Computed values

At the SCAN level, SnGe3Se3Te in R3m shows a computed E_g^dir of 0.525 eV.
According to PBEsol, Cu9YMg2 in R-3m, No. 166 has a N(E) within ~0.4 eV of E_F of 0.437 states/eV per atom, a G_H of 48.83 GPa, a Young's modulus E in the Hill approximation of 128.4 GPa, a C11 of 183.3 GPa, a C12 of 82.38 GPa and a C13 of 77.29 GPa.
At the MACE-MPA-0+D3(BJ) (machine-learned potential) level, a neutral Cu vacancy (site 1 of 3) in TiCu3O4 in P2/m (32-atom cell, from the pure elements) shows a formation enthalpy of 0.88 eV.
According to MACE-MPA-0 (machine-learned potential), a chromium-on-manganese substitution in orthorhombic Al6Mn (1 in every 4 substituted) has a substitution energy of 0.73 eV.
According to PBEsol, neutral antisite germanium on the vanadium sublattice (site 3 of 4) in WV6Ge in Amm2, No. 38 (32-atom supercell, elemental reference states) has a formation enthalpy of 0.30 eV.
According to LDA, the (101) surface of Ni5Cu in P4/mmm (4.8 Å film) has a magnetic moment per atom of 0.54 Bohr magnetons per atom.
According to r²SCAN, neutral antisite tungsten on the hafnium sublattice (site 1 of 2) in IrWHf2O8 in Cmm2, No. 35 (24-atom supercell, elemental reference states) (remark: doubtful) has a formation enthalpy of 5.95 eV.
At the HSE06 level, rock-salt YTe in Fm-3m shows a Poisson's ratio from the Hill-averaged bulk and shear moduli of 0.364, a longitudinal acoustic velocity (polycrystalline average) of 3.888 km/s, a transverse wave speed c_T in a polycrystalline solid of 1.797 km/s and a Debye temperature from elastic wave velocities of 196.4 K.